First-principles data

SnRuY2 (space group P4/mmm, #123); r²SCAN; imaginary dielectric function ε_2 (interband only) at 3 eV: 16; imaginary dielectric function ε_2 (interband only) at 5 eV: 7.8
SrLa2Ru (space group R3m); r²SCAN; occupation n_5d per La atom: 2.1; centroid of the occupied La 5d PDOS (E_F = 0): -1.59 eV; occupation n_4f per La atom: 0.2; centroid of the occupied La 4f PDOS (E_F = 0): -1.57 eV; occupation n_4d per Ru atom: 7.5; centroid of the occupied Ru 4d PDOS (E_F = 0): -1.81 eV
NaHSO4·H2O (space group Cc); r²SCAN; electron effective mass at 2° from [10−1]: 0.53 m_e; electron effective mass perpendicular to that direction: 0.56 m_e
MnMgLaGe2 (space group I-4m2, #119); r²SCAN; shear modulus μ: 53.7 GPa; Young's modulus: 129 GPa; Poisson coefficient: 0.20; mass density: 5.77 g/cm³; bulk modulus B: 72.1 GPa; universal anisotropy: 0.08
Ga2In6Ba (space group P4/mmm, #123); r²SCAN; hyperbolic window width: 0.00 eV; average imaginary part of the interband relative permittivity (800–2500 nm): 70
Pt2CaAs2 (space group P4/nmm, #129); r²SCAN; imaginary dielectric function ε_2 (interband only) at 0.5 eV: 60; imaginary dielectric function ε_2 (interband only) at 0.75 eV: 37; imaginary dielectric function ε_2 (interband only) at 1 eV: 28; imaginary dielectric function ε_2 (interband only) at 1.25 eV: 28; imaginary dielectric function ε_2 (interband only) at 1.5 eV: 24; imaginary dielectric function ε_2 (interband only) at 2 eV: 9.8
In4Ca9N (space group I4/m, #87); r²SCAN; C16: -0.2 GPa
Mn5Ba6O16 (space group Cmce, #64); r²SCAN+U; formation energy from the elements: -2.59 eV/atom
UBi3Tl3S8 (space group R-3m, #166); r²SCAN+rVV10; occupation n_6d per U atom: 2.3; occupation n_5f per U atom: 2.9; band center ε_5f − E_VBM of occupied U states: -0.66 eV; occupation n_3p per S atom: 4.6; band center ε_3p − E_VBM of occupied S states: -2.84 eV
U5Na7Si4O24 (space group P-1, #2); r²SCAN+U; net spin moment with SOC: 0.94 μB per formula unit
Au3IrLa2Ge4 (space group P4mm, #99); r²SCAN; imaginary dielectric function ε_2 (interband only) at 3 eV: 11; imaginary dielectric function ε_2 (interband only) at 5 eV: 8.3
Al3Ir2Fe (space group P4/mmm, #123); r²SCAN; magnetic moment at the Fe site: 0.13 Bohr magnetons
Yb2PdWO6 (space group C2/m); r²SCAN+U; magnetization: 0.18 T; spin polarization of the density of states at the Fermi level: -100 %
Os7Lu4Ge6 (space group Im-3m, #229); r²SCAN; formation energy from the elements: -0.46 eV/atom
AlTaB4 (space group P6/mmm, #191); r²SCAN; spectral reflectance R(λ) at 450 nm: 51 %; spectral reflectance R(λ) at 550 nm: 51 %; spectral reflectance R(λ) at 633 nm: 51 %; spectral reflectance R(λ) at 650 nm: 51 %
Ba3Sr3Sb4As2 (space group P-62m); r²SCAN+rVV10; electron density-of-states effective mass: 0.49 m_e; N_C (300 K): 8.6e+18 cm^-3; energy separation between the two lowest conduction bands: 0.20 eV; effective mass of holes: 0.67 m_e; hole DOS effective mass: 1.1 m_e; effective density of states in the valence band at 300 K: 2.8e+19 cm^-3